formula & space group & case & functional & remark & result \\
\hline
Ti2CN & P4/mmm & dilute Ag solute & r2SCAN meta-GGA & it replaces Ti & solution energy referenced to the solute chemical potential at saturation 4.96 eV; ΔV 6.4 Å³ per solute atom \\
(100) Cu2MgY2 surface & P4/mbm & terminated by Y over Cu & r2SCAN meta-GGA & - & E_vac − E_F 3.29 eV \\